PBE+D3(BJ) run on trigonal Hf₂S₃Se₃Zr in P3m1, #156, vanadium incorporated on the Zr sublattice, 1-in-4 replacement finished: cell parameter a = 3.644 Å, length of lattice vector c = 17.68 Å, average bond length at the dopant site (6 nearest neighbors) = 2.495 Å, lattice volume change on a per-atom basis = -1.872 %
MACE-MPA-0 (machine-learned potential) run on In2AlGaO6 in Cm, neutral Ga-on-In antisite (site 1 of 2), 30-atom cell, from the pure elements finished: defect formation energy = -0.35 eV
DFT (LDA) run on (010)-oriented orthorhombic GeSi₄Sn surface in Imm2, #44, hydrogen-terminated film, 4.0 Å thick (remark: doubtful: it includes the strain energy of another functional's geometry) finished: surface formation energy with respect to the bulk and H₂ molecules = 0.039 J/m2
MACE-MPA-0 (machine-learned potential) run on (110)-oriented Heusler Cu₂InSc surface in Fm3̄m, #225, 11.2 Å thick layer finished: surface energy = 1.16 J/m2